According to rev-vdW-DF2, FeZnTe₂ (space group #115) (uniaxial [110] strain of +3.6%) (remark: doubtful) has a density of states within about 0.4 eV of the Fermi energy of 0.801 states/eV per atom.

According to PBE, MoCr₃O₈ (space group #65) has a density of states within about 0.4 eV of the Fermi energy of 0.345 states/eV per atom, a spin polarization near the Fermi level of 82.83 % and a maximum local spin moment of 2.092 μB.

At the LDA level, Hf₅ZrN₆ (space group #10) (uniaxial [010] strain of -0.5%) shows a density of states within about 0.4 eV of the Fermi energy of 0.288 states/eV per atom.

According to PBEsol, VNb₂TaS₈ (space group #65) has a density of states within about 0.4 eV of the Fermi energy of 0.588 states/eV per atom, a spin polarization near the Fermi level of 12.76 % and a maximum local spin moment of 0.992 μB.

At the PBE+SOC level, SrCa₃Si₈ (space group #21) (uniaxial [010] strain of -3.6%) shows a density of states within about 0.4 eV of the Fermi energy of 0.299 states/eV per atom.

At the LDA level, HfNb₂TiO₈ (space group #35) ((010) biaxial strain, ε = +1.5%) (remark: doubtful: the average over energy may be far from the value at the Fermi level itself, and can even change the other way) shows a density of states within about 0.4 eV of the Fermi energy of 0.561 states/eV per atom.

According to r²SCAN+D3(BJ), W3NbS4Te4 (space group Pm) (-1.2% biaxial strain in the (010) plane) has a density of states within about 0.4 eV of the Fermi energy of 0.312 states/eV per atom, a strain energy of 2.098 meV per atom and a mean in-plane stress σ∥ (positive = tensile) of -1.296 GPa.

According to PW91, WMoAl₁₀ (space group #149) (pressure: 4 GPa) has a density of states within about 0.4 eV of the Fermi energy of 0.176 states/eV per atom.

According to r2SCAN, Li₂Pt₅Zn₅ (space group #35) ((001) biaxial strain, ε = -1.5%) has a density of states within about 0.4 eV of the Fermi energy of 0.315 states/eV per atom.

According to MS2, CuSeS (space group #29) ((001) biaxial strain, ε = +3%) has a density of states within about 0.4 eV of the Fermi energy of 0.593 states/eV per atom.

According to r²SCAN+D3(BJ), Sn₂SSe₃ (space group #164) has a density of states within about 0.4 eV of the Fermi energy of 0.294 states/eV per atom.

At the r2SCAN level, Mo₅S₄Se₆ (space group #164) shows a density of states within about 0.4 eV of the Fermi energy of 0.405 states/eV per atom.

At the PBEsol level, GeSiCSn (space group #156) shows a density of states within about 0.4 eV of the Fermi energy of 0.177 states/eV per atom.

At the PBE level, Pu2C3-type La₂C₃ (uniaxial [111] strain of -1%) (remark: doubtful: the cells may differ in a second way, such as a distortion that only some of them made, so their differences needn't come from the stated change) shows a density of states within about 0.4 eV of the Fermi energy of 0.605 states/eV per atom, a strain energy of -1.402 meV per atom and a σ (uniaxial, tension positive) of -0.264 GPa.

At the LAK level, TaPtSe4 (space group C2/c) shows a density of states within about 0.4 eV of the Fermi energy of 0.486 states/eV per atom.

At the optB86b-vdW level, HfZr₂NbSe₈ (space group #160) (pressure: 4 GPa) shows a density of states within about 0.4 eV of the Fermi energy of 0.421 states/eV per atom.